We ran Tersoff (force field) on B4 zinc monoxide ([11-20] axis strained uniaxially by -2%) and found that its lowest optical phonon at the zone centre (negative if imaginary) is 84.34 cm⁻¹. We ran DFT-PBE on white tin (elemental tin) and found that its lowest optical phonon at the zone centre (negative if imaginary) is 41.93 cm⁻¹. When cubic SrTiO3 (Pm-3m) (+4.5% biaxial strain in the (001) plane, other dimensions held) is calculated with PET-OMat-S (machine-learned potential), the lowest optical phonon at the zone centre (negative if imaginary) is -312.2 cm⁻¹. When a free-standing 2D crystal of gallium monosulfide (+2.4% in-plane biaxial strain) is calculated with DFT-PBE, the lowest optical phonon at the zone centre (negative if imaginary) is 68.13 cm⁻¹.